DFT (PBE) predicts that ordered AlP₀.₅As₀.₅ (space group R3m) (biaxial ε∥ = -1%, (0001) plane) has a lattice parameter along the a axis of 3.933 angstrom, a c-axis lattice parameter of 39.12 angstrom, a mass density of 3.039 g/cm³, an avg. NN distance rNN of 2.407 angstrom, a minimum first-shell coordination distance d_min of P of 2.384 angstrom and a distance from P to its farthest first-shell neighbor of 2.399 angstrom.